| Formula | Space group | Case | Method | Remark | Result |
|---|---|---|---|---|---|
| Mg₂RuIn | No. 194 | Cd_{In} defect, site fraction 1/8 | r2SCAN+rVV10 | - | substitution energy 0.70 eV |
| CsRbH₂Br₄ | No. 97 | - | PBEsol | - | relative permittivity εr (electronic contribution, averaged over directions) 2.880; direction-averaged n(0) 1.697; double refraction (ne − no) -0.166 |
| W₄Os₈Ga₃Sn | No. 139 | - | PBEsol | doubtful: the cell and its end members may not have kept one structure | E_mix (ref. WOs₂Ga and WOs₂Sn, both P4/mmm) 15.47 meV atom⁻¹ |
| LaPt₄CuAlGa | No. 10 | - | PBEsol | - | cell volume per atom 17.0 Å3/atom |
| Ca₂Cu₃(10-10) surface | No. 164 | film 10.6 angstroms in thickness | vdW-DF-cx | - | electron work function 2.45 eV |
| Sc₂ZnAl₃(10-10) surface | No. 194 | film 13.8 angstroms in thickness | r2SCAN | - | N(E) within ~0.2 eV of EF 0.727 states/eV per atom |
| Ca₂RhAl₃(10-10) surface | No. 194 | film 4.8 angstroms in thickness | PBEsol | - | electron work function 2.96 eV |
| Zr₂NbAg(1 1 0) surface | No. 123 | film 9.6 angstroms in thickness | HSE06 | - | calculated energy band gap 0.00 eV |
| AgAl | No. 156 | Au_{Ag} defect (site 3 of 3), Au doping level: 16.7% | rev-vdW-DF2 | - | N(E) within ~0.4 eV of EF 0.338 states/eV per atom |
| TiWN | No. 109 | S_{N} defect, site fraction 1/10 | OFR2 | - | N(E) within ~0.4 eV of EF 0.540 states/eV per atom |
| Au₅Ag₆Cu(0 0 1) surface | No. 71 | film 12.0 angstroms in thickness | rev-vdW-DF2 | doubtful: it includes the strain energy of another functional's geometry | surface formation energy 1.16 J/m2 |
| CaCoMnGe₂(1 0 0) surface | No. 119 | film 5.9 angstroms in thickness | LDA | - | net magnetic moment μ 0.59 μ_B/atom |
| CaMg₄Ag₂ | No. 136 | - | LDA | - | N(E) within ~0.4 eV of EF 0.428 states/eV per atom |
| LaPd₂SbP(1 0 0) surface | No. 129 | film 4.5 angstroms in thickness | PBEsol | - | N(E) within ~0.2 eV of EF 0.530 states/eV per atom |
| SnGe₄Si₉ | No. 160 | neutral V_{Si} defect (site 5 of 9), simulation box of 42 atoms | r2SCAN | - | N(E) within ~0.4 eV of EF 0.134 states/eV per atom |
| BaIrRhSi₂ | No. 119 | - | r2SCAN | - | formation energy from the elements -0.93 eV per atom |